Calculated properties

Crystal  Space group  Method  Highest Γ-point phonon frequency of the simulation cell [cm⁻¹]
SrCaBr<sub>4</sub>  P2/m, monoclinic  MACE-MPA-0+D3(BJ) (machine-learned potential)  210.3